First-principles data

We ran PET-OMAD-S (machine-learned potential) on CsCl-type ScRu and found that its bulk modulus K is 141 GPa. When BaSr2MgAg2 (I4mm) is calculated with PET-MAD-S 1.6 (machine-learned potential), the bulk modulus K is 26 GPa. When Mg<sub>2</sub>HgGe (Fm-3m, No. 225) is calculated with PET-OMAD-S (machine-learned potential), the bulk modulus K is 52 GPa. We ran DFT (PBEsol) on W<sub>4</sub>CuAgAl<sub>6</sub> (C2/m, No. 12) and found that its bulk modulus K is 172 GPa. When InAl<sub>4</sub>N<sub>2</sub>As<sub>3</sub> (R3m, No. 160) is calculated with DFT (r2SCAN), the bulk modulus K is 94 GPa. When Na<sub>2</sub>PtS<sub>2</sub> (Immm, No. 71) is calculated with PET-OMAD-S (machine-learned potential), the bulk modulus K is 41 GPa. When Ag2HgGeS3Se (Cm) is calculated with HSE12s, the bulk modulus K is 55 GPa. We ran DFT (PBEsol) on Ta<sub>5</sub>Nb (Cmmm, No. 65) and found that its bulk modulus K is 204 GPa. When CuAgZnIn (F-43m) is calculated with hybrid DFT (HSE06), the bulk modulus K is 87 GPa. When LaAg<sub>3</sub>Ga (Cm, No. 8) is calculated with DFT (PBEsol), the bulk modulus K is 79 GPa. We ran DFT (PBEsol) on Li<sub>2</sub>AgAsS<sub>4</sub> (I-42m, No. 121) and found that its bulk modulus K is 41 GPa. We ran rVV10 on ordered HfS$_{0.5}$Se$_{0.5}$Te (No. 156) and found that its bulk modulus K is 33 GPa. When Li1 Na1 Se2 Zn1 (P3m1) is calculated with DFT (PBEsol), the bulk modulus K is 36 GPa. We ran PET-MAD-S 1.6+D3(BJ) (machine-learned potential) on K<sub>4</sub>InI<sub>3</sub>Br<sub>2</sub> (C2/m, No. 12) and found that its bulk modulus K is 15 GPa. We ran DFT (PBEsol) on CoCuAl<sub>2</sub> (Imm2, No. 44) and found that its bulk modulus K is 159 GPa. We ran PBE0 on Ba<sub>2</sub>CdTe<sub>2</sub>F<sub>2</sub> (P-4m2, No. 115) and found that its bulk modulus K is 41 GPa. We ran DFT (r2SCAN) on Co<sub>2</sub>NiGe<sub>3</sub> (C2/m, No. 12) (remark: doubtful: it relaxed to a cell whose proportions differ from the given one's by over 8%) and found that its bulk modulus K is 111 GPa. When Sr<sub>4</sub>AsBiO (I4mm, No. 107) is calculated with MACE-MPA-0+D3(BJ) (machine-learned potential), the bulk modulus K is 44 GPa. When SnBiSe<sub>3</sub> (R-3, No. 148) is calculated with rVV10, the bulk modulus K is 31 GPa. When ScRhNiIn (F-43m, No. 216) is calculated with PET-OMat-S (machine-learned potential), the bulk modulus K is 131 GPa. When AlMo<sub>7</sub> (P4/mmm, No. 123) is calculated with EAM (force field), the bulk modulus K is 209 GPa. We ran PET-MAD-S 1.6 (machine-learned potential) on SrMgAg<sub>2</sub>AlIn (C2/m, No. 12) and found that its bulk modulus K is 49 GPa. When BaSr<sub>3</sub>Bi<sub>2</sub>O (Immm, No. 71) is calculated with PBEsol+D3, the bulk modulus K is 41 GPa. We ran SevenNet-0 (machine-learned potential) on BaSr<sub>2</sub>GaO (P4/mmm, No. 123) and found that its bulk modulus K is 42 GPa.